When monoclinic BeCdSnPbAs₄ in C2 is calculated with LAK (remark: doubtful: it includes the strain energy of another functional's geometry), the energy of mixing ΔE_mix (reference states: BeCdSn₂As₄ and BeCdPb₂As₄, both in space group I4̄) is 8.248 meV atom⁻¹.